HSE06 gives the (101) surface of CaLa4Au5 in P4/mmm (10.8 Å film) (remark: doubtful: it includes the strain energy of another functional's geometry) a surface formation energy of 0.98 J/m2.
r²SCAN predicts that Zn(Al) (10-fold site) in LaMn4Al8 in C2/m, No. 12 (1 out of 16) (remark: not the ground state) has an energy of substitution of 0.39 eV.
r²SCAN predicts that a RhAsS(001) slab in P2_13, No. 198 (8.6 Å thick) has an electron affinity χ of 4.86 eV.
AM05 gives Zr(In) (site 1 of 2) in CdIn2SeTe3 in P1, No. 1 (1 out of 10) (remark: doubtful: the moment doesn't fit the electron count, so bands are partly filled on this k-mesh) a net spin magnetic moment per cell of 0.749 Bohr magnetons and a largest local spin magnetic moment μ_spin of 0.341 Bohr magnetons.
SevenNet-l3i5 (machine-learned potential) predicts that In(Fe) (next to 4 Fe and 4 Ga) in D03 Fe3Ga (1 out of 24) has an energy of substitution of 1.84 eV.
r²SCAN gives a film, in (010) orientation, of La5RuSn2 (roughly 12 angstroms thick, using the ordered phase's crystallographic axes, outermost lanthanum atoms replaced by yttrium) a workfunction of 3.11 eV.
HSE06 predicts that Cd substituting for Ga in ZrNi4Ga in F-43m (1 in 4) has an energy of substitution of 0.57 eV.
EAM (force field) predicts that CoPd in P2_1/m, No. 11 has a volume of 13.1 Å3/atom.
HSE12s gives a film, in (100) orientation, of SrPt2ZnGe (roughly 9 angstroms thick, using the ordered phase's crystallographic axes, outermost platinum atoms replaced by iridium) a workfunction of 3.76 eV.
PET-OMat-S (machine-learned potential) gives HfZrFe2Cu in Cc, No. 9 an incompressibility of 142 GPa.
r²SCAN+D3(BJ) predicts that P(S) in LuSBr in Pmmn, No. 59 (1 out of 8) has a net spin magnetic moment per cell of 1 Bohr magnetons.
HISS gives a Li2EuGeS4(100) slab in I-42m, No. 121 (6.5 Å thick) a computed electronic band gap of 2.99 eV. Measurements on bulk Li2EuGeS4 (tetragonal, I-42m) find a band gap of 2.54 eV.
PBEsol predicts that a ZrGaSe(100) slab in P4/nmm, No. 129 (3.7 Å thick) has an electronic density of states near the Fermi level (within about 0.2 eV) of 0.509 states/eV per atom.
r²SCAN gives Vac(Se)^{0} (next to 3 As) in a sheet of BiAsSe3 (45 atoms per supercell, pure elements as reference) (remark: doubtful: it includes the strain energy of another functional's geometry) a ΔE_f of 1.73 eV.
r²SCAN predicts that Co(Se)^{0} in CoPSe (cobalt phosphoselenide) in P2_13, No. 198 (48 atoms per supercell, pure elements as reference) has a ΔE_f of 3.47 eV.
HSE06 predicts that ScIn2N3 in P-3m1 has an effective mass of electrons of 0.18 m₀.